Compound, Symmetry, Case, Method, E_form [eV]
Nb3GaC2, #194, "neutral vacancy on the Ga sublattice, Ga-rich chemical potentials", r²SCAN, 2.60
Na2SrAl4Si4O16, Iba2, "neutral O vacancy, O-rich", r²SCAN, 5.97
SrFeIrO6, #149, "neutral vacancy on the O sublattice, O-rich chemical potentials", r²SCAN, 2.32
Cu2ZnGeTe2S2, #5, "neutral vacancy on the S sublattice, S-rich chemical potentials", r²SCAN, 2.33
Bi5Ru2O12, C2/m, "neutral O vacancy, O-rich", r²SCAN, 1.97
Fe2Pt3Al, P4/mmm, "neutral Al vacancy, Al-rich", r²SCAN, 1.49
Ca2AgSn2, #12, "neutral vacancy on the Sn sublattice, Sn-rich chemical potentials", r²SCAN, 1.55
inverse Heusler Mn2CoSi, -, "neutral vacancy on the Co sublattice, Co-rich chemical potentials", r²SCAN, 0.74
ordered Mg0.2Cd0.8Te, #119, "neutral vacancy on the Te sublattice, Te-rich chemical potentials", r²SCAN+rVV10, 2.81
ThPt2Zn4, #136, "neutral vacancy on the Zn sublattice, Zn-rich chemical potentials", r²SCAN, 1.20
LaFe(BO3)2, #148, "neutral vacancy on the O sublattice, O-rich chemical potentials", r²SCAN+U, 4.10
Ba2IrO5, #62, "neutral vacancy on the O sublattice, O-rich chemical potentials", r²SCAN, 2.42
LiCaSnN, I4mm, "neutral N vacancy, N-rich", r²SCAN+rVV10, 1.38
AgAlSeS, #9, "neutral vacancy on the Ag sublattice, Ag-rich chemical potentials", r²SCAN+rVV10, 1.05
BaGe4O9, #150, "neutral vacancy on the O sublattice, O-rich chemical potentials", r²SCAN, 3.58
stannite Cu2CdSiTe4, I-42m, "neutral Cu vacancy, Cu-rich", r²SCAN+rVV10, 0.08
MgNbPt2, #123, "neutral vacancy on the Nb sublattice, Nb-rich chemical potentials", r²SCAN, 2.55
Zn2Mn3O8, #12, "neutral vacancy on the O sublattice, O-rich chemical potentials", r²SCAN, 3.34
Li4Mn2Si3O10, #15, "neutral vacancy on the O sublattice, O-rich chemical potentials", r²SCAN+U, 5.61
Mg14Ag13, #221, "neutral vacancy on the Mg sublattice, Mg-rich chemical potentials", r²SCAN, 0.41
L10 MnAl, -, "neutral vacancy on the Mn sublattice, Mn-rich chemical potentials", r²SCAN, 1.57
Li2HfSe3, C2/m, "neutral Se vacancy, Se-rich", r²SCAN+rVV10, 4.26
Sb3Te2Se2, #12, "neutral vacancy on the Sb sublattice, Sb-rich chemical potentials", r²SCAN+rVV10, -1.06
InWO4, #13, "neutral vacancy on the O sublattice, O-rich chemical potentials", r²SCAN, 3.35